First-principles data

Calculations on an ordered monolayer of the carboxylic acid C13H10O2 (R-COOH → RCOO* + ½ H2, R = biphenyl-4-yl) on Cu(111) (clean surface) (3.64 molecules per nm², 1 per cell) with BEEF-vdW on rev-vdW-DF2 geometries (remark: not checked against measurements) yield a reaction energy per molecule (from the uncoated surface and the gas, negative if favourable) of -0.84 eV and a work function of the uncoated surface of 4.99 eV. With BEEF-vdW on rev-vdW-DF2 geometries, we obtain for an ordered monolayer of the thiol C4H10S (R-SH → RS* + ½ H2, R = butyl) on W(110) (clean surface) (3.54 molecules per nm², 1 per cell) (remark: not checked against measurements) a reaction energy per molecule (from the uncoated surface and the gas, negative if favourable) of -2.32 eV and a work function of the uncoated surface of 5.05 eV. With r²SCAN+rVV10 on rev-vdW-DF2 geometries, we obtain for an ordered monolayer of the sulfonic acid C8H18O3S (R-SO3H → RSO3* + ½ H2, R = octyl) on bare Mo(110) (4.09 molecules per nm², 2 per cell) (remark: not checked against measurements) a reaction energy per molecule (from the uncoated surface and the gas, negative if favourable) of -3.30 eV and a work function of the uncoated surface of 4.77 eV. With optB88-vdW on rev-vdW-DF2 geometries, we obtain for an ordered monolayer of the thiol C6HF5S (R-SH → RS* + H*, R = pentafluorophenyl, H* on a surface anion) on clean α-Al2O3(0001) surface (2.04 molecules per nm², 2 per cell) (remark: not checked against measurements; a surface atom has sunk, which raises the work function, and another form may be as low) a reaction energy per molecule (from the uncoated surface and the gas, negative if favourable) of -2.39 eV. Calculations on an ordered monolayer of the thiol C4H10S (R-SH → RS* + H*, R = butyl, H* on a surface anion) on bare (101)-oriented anatase TiO2 substrate (2.58 molecules per nm², 1 per cell) with optB88-vdW on rev-vdW-DF2 geometries (remark: not checked against measurements; protons moved, so the layer isn't quite the equation's product) yield a reaction energy per molecule (from the uncoated surface and the gas, negative if favourable) of -1.32 eV. Calculations on an ordered monolayer of the thiol C2H6S (R-SH → RS* + H*, R = ethyl, H* on a surface anion) on bare (111) surface of Cu2O (4.84 molecules per nm², 3 per cell) with BEEF-vdW on rev-vdW-DF2 geometries (remark: not checked against measurements; a non-stoichiometric surface may be more stable; the molecules pull a cation off the surface, and may etch it) yield a reaction energy per molecule (from the uncoated surface and the gas, negative if favourable) of -1.55 eV. With r²SCAN+rVV10 on rev-vdW-DF2 geometries, we obtain for an ordered monolayer of the carboxylic acid C12H24O3 (R-COOH → RCOO* + H*, R = 11-hydroxyundecyl, H* on a surface anion) on bare m-HfO2(-111) surface (2.29 molecules per nm², 1 per cell) (remark: not checked against measurements) a reaction energy per molecule (from the uncoated surface and the gas, negative if favourable) of -3.69 eV. Calculations on an ordered monolayer of the phosphonic acid C2H7O3P (R-PO(OH)2 → RPO3H* + ½ H2, R = ethyl) on Ru(0001) (clean surface) (4.54 molecules per nm², 2 per cell) with rev-vdW-DF2 (remark: not checked against measurements) yield a reaction energy per molecule (from the uncoated surface and the gas, negative if favourable) of -2.21 eV, a reaction energy per area (from the uncoated surface and the gas, negative if favourable) of -10.0 eV/nm² and a work function of the uncoated surface of 5.33 eV. With rev-vdW-DF2, we obtain for an ordered monolayer of the thiol C12H10S (R-SH → RS* + ½ H2, R = biphenyl-4-yl) on bare (100) surface of TiN (3.74 molecules per nm², 1 per cell) (remark: not checked against measurements) a reaction energy per molecule (from the uncoated surface and the gas, negative if favourable) of -1.88 eV, a reaction energy per area (from the uncoated surface and the gas, negative if favourable) of -7.0 eV/nm² and a work function of the uncoated surface of 3.20 eV.